{"compound": "chalcopyrite CuGaSe2", "space_group": "I-42d", "system": "+2.25% biaxial strain in the (110) plane", "method": "r2SCAN", "energy relative to the unstrained cell [meV/atom]": 8.926, "mean in-plane stress, positive in tension [GPa]": 2.852}
{"compound": "monoclinic Ga₂O₃", "system": "(001)-plane biaxial strain: -4.5%, cell clamped out of plane", "method": "PET-OMAD-S (machine-learned potential)", "energy relative to the unstrained cell [meV/atom]": 52.87, "mean in-plane stress, positive in tension [GPa]": -18.86}
{"compound": "Sr₂PtH₄", "space_group": "I4/mmm", "system": "(001)-plane biaxial strain: +2%, cell clamped out of plane", "method": "r2SCAN+D3(BJ)", "energy relative to the unstrained cell [meV/atom]": 3.982, "mean in-plane stress, positive in tension [GPa]": 2.131}
{"compound": "Ge₂SiC", "space_group": "Pmm2", "system": "biaxial ε∥ = +3%, (001) plane", "method": "r2SCAN", "remark": "doubtful: the k-mesh, or the interpolation on it, may be too coarse", "energy relative to the unstrained cell [meV/atom]": 17.75, "mean in-plane stress, positive in tension [GPa]": 5.228}